First-principles data

Crystal & System & Theory & Remark & Energy change on moving the solute from a substitutional site in bulk Ir to the most stable segregation site [eV] \\
\hline
F segregated at the Σ9 (114)[11̄0] symmetric tilt grain boundary in fcc Ir & 1 solute atom per 1.25 nm² & r2SCAN & this method missed its lab check & -1.67 \\